Simulation summary

Within DFT (r2SCAN), Th2BO8P (P21/c) is found to have a heat of formation of -3.38 eV per atom.
Ti2AmO6 (C2/m) was studied in DFT (r2SCAN), where its heat of formation equals -3.25 eV per atom.
Within DFT (r2SCAN), Hf2CoGe2 (C2/m) is found to have a heat of formation of -0.64 eV per atom.
La6CoAu2 (P21/c) was studied in DFT (r2SCAN), where its heat of formation equals -0.41 eV per atom.
Within DFT (r2SCAN), AgYO (Cmce) is found to have a heat of formation of -2.21 eV per atom.
NaCa2BiCl8 (P2/m) was studied in r2SCAN+rVV10, where its heat of formation equals -2.15 eV per atom.
Within DFT (r2SCAN), IrMnTi2 (P4/mmm) is found to have a heat of formation of -0.67 eV per atom.
Within DFT (r2SCAN), SnRuCoNb (F-43m) is found to have a heat of formation of -0.27 eV per atom.
C20H32CoN6O12 (P-1) was studied in r2SCAN+rVV10, where its heat of formation equals -0.34 eV per atom.
Within DFT (r2SCAN), NbInCaO5 (C2/c) is found to have a heat of formation of -2.63 eV per atom.
Pt2Ir3La (P6/mmm) was studied in DFT (r2SCAN), where its heat of formation equals -0.56 eV per atom.
InHfY (P4/nmm) was studied in DFT (r2SCAN), where its heat of formation equals -0.34 eV per atom.
Ga4In2Sr3 (C2/m) was studied in DFT (r2SCAN), where its heat of formation equals -0.56 eV per atom.
Hf2Ni2Sn (Cmmm) was studied in DFT (r2SCAN), where its heat of formation equals -0.53 eV per atom.
Within r2SCAN+rVV10, NpCu2NaCl8 (P-1) is found to have a heat of formation of -1.56 eV per atom.
Within DFT (r2SCAN), NiAl6Si2 (P-62m) is found to have a heat of formation of -0.11 eV per atom.
BiBa2Na2Sb (P-6m2) was studied in r2SCAN+rVV10, where its heat of formation equals -0.98 eV per atom.
Within DFT (r2SCAN), InAu6Mg (Amm2) is found to have a heat of formation of -0.26 eV per atom.
Within DFT (r2SCAN), Rh2Y5Ge (I4/mcm) is found to have a heat of formation of -0.74 eV per atom.
CrKGeS3 (P21/m) was studied in DFT (r2SCAN), where its heat of formation equals -0.96 eV per atom.
V3LiOF11 (P21) was studied in r2SCAN+U+rVV10, where its heat of formation equals -2.97 eV per atom.
C4H10Cl2FeN2 (C2/c) was studied in r2SCAN+rVV10, where its heat of formation equals -0.34 eV per atom.
Pd4IrTi5 (P4/mmm) was studied in DFT (r2SCAN), where its heat of formation equals -0.63 eV per atom.
GaMnCoO4 (P4122) was studied in r2SCAN+U, where its heat of formation equals -1.83 eV per atom.
Within DFT (r2SCAN), V4RuRh3 (Pmc21) is found to have a heat of formation of -0.41 eV per atom.
Ag2FeSc6 (Amm2) was studied in DFT (r2SCAN), where its heat of formation equals -0.08 eV per atom.
CoFeSrGe2 (I-4m2) was studied in DFT (r2SCAN), where its heat of formation equals -0.29 eV per atom.
Pu2Br3F2 (C2/m) was studied in r2SCAN+U, where its heat of formation equals -2.79 eV per atom.
Cr2NaK3Br9 (P-3m1) was studied in r2SCAN+U+rVV10, where its heat of formation equals -1.44 eV per atom.
Within r2SCAN+U, VMnTlF6 (C2) is found to have a heat of formation of -2.83 eV per atom.
Pu2NpBa3O9 (P-3m1) was studied in r2SCAN+U, where its heat of formation equals -3.36 eV per atom.
NiNaK2F6 (I4/mmm) was studied in r2SCAN+U, where its heat of formation equals -2.67 eV per atom.